DFT results

We ran r2SCAN+U+rVV10 on rubidium sodium manganese iodide (RbNa₂MnI₆) [No. 1] and found that its mean Bader basin volume (Rb) is 30.5 Å³, its mean Bader basin volume (Na) is 10.5 Å³, its mean Bader basin volume (Mn) is 14.3 Å³ and its mean Bader basin volume (I) is 53.1 Å³.